{"compound": "SrAg₂NiF₆", "space_group": "P2₁/c", "system": "(010)-oriented surface, top layer F, then F and AgF, from the bulk band edges", "method": "r2SCAN+U", "E_vac − E_VBM [eV]": 6.32}
{"compound": "Ti₂Si", "space_group": "I4/mcm", "system": "(110)-oriented surface, top layer 2 Ti, then Ti and, on the other side, top layer Ti, then 2 Si", "method": "r²SCAN", "surface energy averaged over both terminations [J/m2]": 2.67, "average tensile surface stress (τ11 + τ22)/2 [N/m]": 1.0}
{"compound": "BaAu₂Sb₂", "space_group": "P2₁/m", "system": "(100)-oriented surface, top layer Sb, then BaAuSb", "method": "r2SCAN+rVV10", "outward shift δz of outer Sb atoms with respect to mid-slab [angstrom]": 0.10}
{"compound": "Ag0.9Cu0.1AlO2", "space_group": "R-3m", "system": "random alloy", "method": "r²SCAN", "ΔHf [eV/atom]": -2.19}
{"compound": "Mg₃N₂", "space_group": "R3̄c", "system": "(011̄2)-oriented surface, top layer Mg, then N", "method": "r²SCAN", "surface energy γ [J/m2]": 1.39}
{"compound": "AgCu2TaSe4", "space_group": "P-42m", "system": "Sm on Ag's site", "method": "HSE", "remark": "4f levels left out", "(+1/+2) thermodynamic transition level above the valence band edge [eV]": 0.73, "(+1/+2) thermodynamic transition level below the conduction band edge [eV]": 1.58, "(0/+1) thermodynamic transition level above the valence band edge [eV]": 1.57, "donor ionization energy (0/+1) [eV]": 0.74, "acceptor ionization energy (-1/0) [eV]": 2.17, "(-1/0) thermodynamic transition level below the conduction band edge [eV]": 0.14}
{"compound": "SrYScTe4", "space_group": "P2/m", "system": "(111) surface, ending in Te over SrYScTe2", "method": "r2SCAN+rVV10", "outward shift δz of outer Te atoms with respect to mid-slab [angstrom]": -0.01}
{"compound": "SrHfO₃", "space_group": "Pnma", "system": "substitutional cerium impurity at the strontium site", "method": "r2SCAN with HSE06 band edges", "remark": "further charges may be stable", "(+1/+2) thermodynamic transition level above the valence band edge [eV]": 2.33, "(+1/+2) thermodynamic transition level below the conduction band edge [eV]": 3.52, "(0/+1) thermodynamic transition level above the valence band edge [eV]": 5.35, "donor ionization energy (0/+1) [eV]": 0.51}
{"compound": "GdFeO3-type SmTiO₃", "system": "(001)-oriented surface, top layer 2 O, then O", "method": "r2SCAN+U", "remark": "4f moments left out", "atom-projected moment m of the Ti atoms closest to the surface [μ_B]": 0.51}
{"compound": "monoclinic ZrO₂", "system": "interstitial antimony diffusion, net charge +5", "method": "HSE", "remark": "r2SCAN's barrier changed by -0.31 eV from the smaller supercell to the larger, so it may not be converged in the cell's size; r2SCAN's value in the smaller cell, where this and the later corrections are taken, differs from the larger cell's by 0.32 eV; In earlier runs, with structures that HSE06 relaxed itself, its barrier was 2.37 eV, so r2SCAN's may not suit this or the later methods; this method missed its lab check", "Em along [1 0 1] [eV]": 2.17}
{"compound": "BaZrSiO₅", "space_group": "C2/c", "system": "(130)-oriented surface, top layer 2 O, then O", "method": "r²SCAN", "outward shift δz of outer O atoms with respect to mid-slab [angstrom]": -0.16}
{"compound": "Ag₂TeS₃", "space_group": "Cc", "system": "substitutional chlorine impurity at the sulfur site, site 4a at 0.26 0.46 0.68", "method": "r2SCAN with HSE06 band edges", "(0/+1) thermodynamic transition level above the valence band edge [eV]": 1.09, "donor ionization energy (0/+1) [eV]": 1.19, "acceptor ionization energy (-1/0) [eV]": 1.24, "(-1/0) thermodynamic transition level below the conduction band edge [eV]": 1.03}
{"compound": "Mg2HgCdS4", "space_group": "I-42m", "system": "Li on Mg's site", "method": "r2SCAN with HSE06 band edges", "remark": "further charges may be stable", "(-1/+1) thermodynamic transition level above the valence band edge [eV]": 0.58, "(-1/+1) thermodynamic transition level below the conduction band edge [eV]": 2.00}
{"compound": "C₈H₈Cu₂N₈", "space_group": "P2₁/c", "system": "(102̄)-oriented surface, top layer N (out of CNH), then CH (out of CNH) and H, from the bulk band edges", "method": "HSE", "E_vac − E_VBM [eV]": 6.83}
{"compound": "Al2Si2O7", "space_group": "C2/m", "system": "interstitial H", "method": "DD-RSH-CAM", "remark": "The perfect crystal gains by a distortion that a defect or a carrier set off in another calculation, so it is probably unstable at 0 K, and these numbers are for the undistorted form", "(-1/+1) thermodynamic transition level above the valence band edge [eV]": 6.65, "(-1/+1) thermodynamic transition level below the conduction band edge [eV]": 2.87}
{"compound": "MgZnSe2", "space_group": "Pna21", "system": "interstitial Se", "method": "HSE", "(+1/+2) thermodynamic transition level above the valence band edge [eV]": 0.23, "(+1/+2) thermodynamic transition level below the conduction band edge [eV]": 2.89, "(0/+1) thermodynamic transition level above the valence band edge [eV]": 0.54, "donor ionization energy (0/+1) [eV]": 2.59, "(-2/0) thermodynamic transition level above the valence band edge [eV]": 2.74, "(-2/0) thermodynamic transition level below the conduction band edge [eV]": 0.39}
{"compound": "half-Heusler ErPtBi", "system": "(100)-oriented surface, top layer a half-occupied layer of Pt, then ErBi", "method": "r²SCAN", "electron work function [eV]": 3.84}
{"compound": "KCu₄S₃", "space_group": "P4/mmm", "system": "(001)-oriented surface, top layer a half-occupied layer of K, then S", "method": "r²SCAN", "outward shift δz of outer K atoms with respect to mid-slab [angstrom]": -0.43}
{"compound": "BaAgScSe2S", "space_group": "Cmcm", "system": "(011) surface, ending in Ag over SeS, from the bulk band edges", "method": "r²SCAN", "E_vac − E_VBM [eV]": 5.02}
{"compound": "Bi₄MgO₈", "space_group": "P1̄", "system": "(001)-oriented surface, top layer a half-occupied layer of Bi, then Bi and O", "method": "r²SCAN", "surface energy γ [J/m2]": 0.37}
{"compound": "Y₀.₇₅Fe₀.₂₅Pd₃", "space_group": "Pm3̄m", "system": "disordered solid solution", "method": "r²SCAN", "mixing energy per atom (ΔE_mix) [meV atom⁻¹]": 25.8, "interaction parameter of mixing Ω_mix [eV per shared site]": 0.551, "net spin magnetic moment per atom [μB/atom]": 0.26, "density [g/cm3]": 10.06, "unit-cell volume increase over the Vegard value [%]": 0.3}
{"compound": "ZnGeAsP", "space_group": "Cc", "system": "substitutional aluminum impurity at the germanium site, in the growth that favours it most", "method": "r2SCAN with HSE06 band edges", "E_f(q = 0, EF = E_VBM) [eV]": 0.61, "E_f(q = -1, EF = E_VBM) [eV]": 0.63}
{"compound": "BaSrZn₂O₂Se₂", "space_group": "P3m1", "system": "zinc vacancy, site 1c at 2/3 1/3 0.77", "method": "r2SCAN with HSE06 band edges", "unpaired-electron count n_unp at a net charge of +3": 1, "unpaired-electron count n_unp at a net charge of +2": 0.00, "unpaired-electron count n_unp at a net charge of 0": 0.00, "unpaired-electron count n_unp at a net charge of -2": 0.00}
{"compound": "Nb₅GaSb₂", "space_group": "I4/mcm", "system": "(110)-oriented surface, top layer 2 Nb, then Sb and, on the other side, top layer Nb₂Sb₂, then 2 Nb", "method": "r²SCAN", "surface energy averaged over both terminations [J/m2]": 1.85, "average tensile surface stress (τ11 + τ22)/2 [N/m]": 3.0}
{"compound": "Tb5Sb3", "space_group": "P63/mcm", "system": "(10-10) surface, ending in Sb over Tb", "method": "r2SCAN+rVV10", "surface energy γ [J/m2]": 1.15}
{"compound": "InGaZnO4", "space_group": "P2/m", "system": "Ga on Zn's site next to N on O's site, an ordered alloy", "method": "HSE", "remark": "Ga_Zn–N_O(+4) may not be converged; the host may rearrange around N_O(+3); N_O(+3) may not be converged", "association energy for (Ga_Zn-N_O)•••• from Ga_Zn• + N_O••• (positive means attraction) [eV]": -1.26}
{"compound": "Ba₂Ge₂Te₅", "space_group": "Pna2₁", "system": "substitutional bromine impurity at the tellurium site, site 4a at 0.08 0.7 0.55", "method": "HSE", "remark": "further charges may be stable", "(-1/+1) thermodynamic transition level above the valence band edge [eV]": 1.17, "(-1/+1) thermodynamic transition level below the conduction band edge [eV]": 0.18}
{"compound": "laffittite (AgHgAsS₃)", "system": "(010)-oriented surface, top layer S, then Hg, from the bulk band edges", "method": "HSE", "CBM depth below vacuum [eV]": 4.42}
{"compound": "Sr₃In₂P₄", "space_group": "Pnnm", "system": "phosphorus-on-indium antisite defect, in the growth that favours it most", "method": "r2SCAN+rVV10 with HSE06 band edges", "remark": "further charges may be stable", "E_f(q = +2, EF = E_VBM) [eV]": 0.54, "E_f(q = 0, EF = E_VBM) [eV]": 1.81, "E_f(q = -1, EF = E_VBM) [eV]": 3.03, "E_f(q = -2, EF = E_VBM) [eV]": 4.10}
{"compound": "theta-Al₂O₃", "system": "(201̄)-oriented surface, top layer Al, then O, from the bulk band edges", "method": "r²SCAN", "E_vac − E_VBM [eV]": 8.30}
{"compound": "α-quartz SiO₂", "system": "substitutional tin impurity at the silicon site", "method": "r2SCAN with HSE06 band edges", "unpaired-electron count n_unp at a net charge of +1": 1, "unpaired-electron count n_unp at a net charge of 0": 0.00, "unpaired-electron count n_unp at a net charge of -1": 1, "unpaired-electron count n_unp at a net charge of -2": 0.00}
{"compound": "ZrSiO₄", "space_group": "I4₁/amd", "system": "substitutional yttrium impurity at the zirconium site", "method": "HSE", "remark": "shallow levels aren't counted", "maximum stable charge [e]": 1, "lowest stable charge state [e]": -1}